DFT results

We ran HSE06 hybrid DFT on a V_O–2F complex near the a-SiO₂/a-InGaZnO₄ interface in model 2 (6.6 Å into the a-InGaZnO₄ from interface 1) (remark: one site in one model; not checked against measurements) and found that its binding energy of 2 F relative to free atoms (positive = bound), in charge state 0 before and after is 9.90 eV and its binding energy of 2 F relative to free atoms (positive = bound), with the Fermi level at the conduction band minimum of amorphous InGaZnO₄ is 9.90 eV. When an O vacancy with added 2 F near the interface of amorphous Al2O3 on amorphous InGaZnO4 (5.1 Å into the amorphous Al2O3 from interface 2) is calculated with HISS (remark: one site in one model; includes a wider rearrangement of the stack; a lower structure may be missing; not checked against measurements), the binding energy of 2 F relative to free atoms (positive = bound), with the Fermi level at the valence band maximum of amorphous InGaZnO₄ is 2.00 eV, the total binding energy with respect to 2 isolated F atoms (positive = stable), Fermi level at the middle of the a-InGaZnO₄ band gap is 5.56 eV and the binding energy of 2 F relative to free atoms (positive = bound), with the Fermi level at the conduction band minimum of amorphous InGaZnO₄ is 9.11 eV.